DFT results

## Li2HgSiS2Se2 in Fmm2
HSE06 results
cell length a: 7.876 Å
b: 8.041 Å
c lattice constant: 11.25 Å
density ρ: 4.331 g/cm^3
average distance from each atom to its closest neighbor: 2.300 Å